Task: estimate the r2SCAN result for VCr [Pm-3m].
Answer: reflectance (450 nm) 58 %, reflectance (550 nm) 57 %, reflectance (633 nm) 51 % and reflectance (650 nm) 50 %

Task: estimate the r2SCAN result for Ni<sub>3</sub>Pt<sub>4</sub>B<sub>2</sub> [C2/m, no. 12].
Answer: reflectance (450 nm) 55 %, reflectance (550 nm) 59 %, reflectance (633 nm) 62 % and reflectance (650 nm) 64 %

Task: estimate the r2SCAN result for TaV<sub>5</sub>S<sub>2</sub> [Immm, no. 71].
Answer: reflectance (450 nm) 56 %, reflectance (550 nm) 55 %, reflectance (633 nm) 54 % and reflectance (650 nm) 54 %

Q: What does r2SCAN give for La4NiIn [C2/c]?
A: The reflectance (450 nm) is 57 %, the reflectance (550 nm) is 61 %, the reflectance (633 nm) is 62 % and the reflectance (650 nm) is 62 %.

Q: What does r2SCAN give for Ta<sub>2</sub>B [I4/mcm, no. 140]?
A: The reflectance (450 nm) is 52 %, the reflectance (550 nm) is 50 %, the reflectance (633 nm) is 53 % and the reflectance (650 nm) is 54 %.

Task: estimate the r2SCAN result for Ti2RuGa2 [P4/mbm].
Answer: reflectance (450 nm) 57 %, reflectance (550 nm) 57 %, reflectance (633 nm) 55 % and reflectance (650 nm) 56 %

Task: estimate the r2SCAN result for SrMg<sub>4</sub>Au<sub>5</sub> [P4/mmm, no. 123].
Answer: reflectance (450 nm) 81 %, reflectance (550 nm) 79 %, reflectance (633 nm) 71 % and reflectance (650 nm) 71 %

Q: What does r2SCAN give for Ca3Pd7Al2 [R-3m]?
A: The reflectance (450 nm) is 54 %, the reflectance (550 nm) is 59 %, the reflectance (633 nm) is 63 % and the reflectance (650 nm) is 64 %.